DFT results

Formula  System  Theory  Remark  Segregation energy relative to a substitutional site in bulk Cu (negative = favorable segregation) [eV]
Mn solute atom in the Σ9 (114)/[1-10] symmetric tilt GB of face-centred cubic Cu  on a Cu site at a distance of 0.6 Å from the grain boundary plane, 1 solute atom per 1.08 nm² of boundary  DFT (r2SCAN)  this method missed its lab check  0.07